{"formula": "a-Hf0.7B0.3O1.85 in contact with monolayer WSe2", "xc": "dielectric-dependent PBE0", "remark": "a learned potential made the glass; this method failed its lab check", "calculated forbidden gap width of the dielectric [eV]": 6.815}
{"formula": "a-Ca0.6Si0.4O1.4 in contact with Si", "xc": "dielectric-dependent PBE0", "remark": "a learned potential made the glass; this method failed its lab check", "calculated forbidden gap width of the dielectric [eV]": 6.775}
{"formula": "a-Zr0.7Mg0.3O1.7 in contact with 4H-SiC", "xc": "dielectric-dependent PBE0", "remark": "a learned potential made the glass", "calculated forbidden gap width of the dielectric [eV]": 5.718}
{"formula": "amorphous Sc2Si2O7 on 4H-SiC", "xc": "dielectric-dependent PBE0", "remark": "a learned potential made the glass", "calculated forbidden gap width of the dielectric [eV]": 7.462}